DFT results

1. Zn4Si3GeN8 [P1]: LDA (remark: doubtful: it includes the strain energy of another functional's geometry) mixing enthalpy with respect to P21/c ZnGeN2 and P21/c ZnSiN2 3.639 meV per atom